HSE06 predicts that HfTa3SiC2 (Cmcm) has a volume of 13.8 Å³ per atom.
r2SCAN-L predicts that Zr3Au2In (P4/mmm) has a volume of 20.6 Å³ per atom.
LDA predicts that ZnGeO3 (Amm2) has a volume of 13.9 Å³ per atom.
r2SCAN gives TaP (I41md) (-2% uniaxial strain along [001]) a volume of 15.6 Å³ per atom.